Simulation summary

formula	symmetry	system	method	ionization potential [eV]
Al4InPSb4(100) slab	No. 82	4.8 Å thick layer	MGGAC	5.26